Simulation summary

formula  symmetry  system  method  remark  result
HfZrN2O  I4mm  (100) surface, 6.0 Å film  DFT (LDA)  doubtful: it includes the strain energy of another functional's geometry  surface energy per unit area 1.38 J m⁻²
FeBiSbF₈  Cm  -  PET-OMat-S (machine-learned potential)  -  enthalpy of mixing ΔH_mix from the C2/m end members FeBi₂F₈ and FeSb₂F₈ 9.239 meV atom⁻¹
AlB5N6  P3m1  Si substituting for B (site 3 of 5), 20% Si  DFT-r2SCAN  doubtful  total magnetization of the cell 0.091 μB; maximum spin magnetic moment on a single atom 0.016 μB
SrBeAsH  P4/nmm  neutral As-on-Be antisite, 32-atom cell, from the pure elements  DFT-HSE06  doubtful: it includes the strain energy of another functional's geometry  E_f 3.46 eV
La3CuO6  P2/m  -  DFT-PBEsol  without LO-TO splitting  top zone-centre optical mode 602 cm-1
mercuric sulfide  Pmmn  (100)-oriented surface, 4.2 Å slab  DFT-PBEsol  -  surface energy per unit area 0.17 J m⁻²
SrMgAg₂Zn₂  P3̄m1  (112̄0)-oriented surface, 9.0 Å slab  DFT-r2SCAN  -  surface energy per unit area 0.89 J m⁻²
Ag5Al  Pmmn  Si substituting for Al, 1 in 4  DFT-r2SCAN  -  average of the 12 shortest interatomic distances from the doping site 2.868 Å; per-atom volume change ΔV/V0 -0.058 %
DyMoB₄  Pbam  (010)-oriented surface, 11.6 Å slab  DFT-PBEsol  -  E_vac − EF 4.21 eV
Ca₂Cu₂Sn  C2/c  (100)-oriented surface, 14.1 Å slab  r2SCAN+rVV10  -  calculated energy band gap 0.00 eV
Ba2SrPd9  C2/m  neutral Pd interstitial, 36-atom cell, from the pure elements  DFT-r2SCAN  -  E_f 1.79 eV
Sc₂Rh₄ZnSn  R3̄m  (101̄0)-oriented surface, 6.4 Å slab  DFT-HSE06  -  E_vac − EF 3.87 eV